Computed values

compound, symmetry, method, remark, ΔH_mix relative to MgS (Fm-3m) and BaS (Fm-3m) [meV atom⁻¹]
tetragonal BaMgS2, "P4/mmm, #123", DFT (PBEsol), doubtful: the cell and its end members may not have kept one structure, 344.2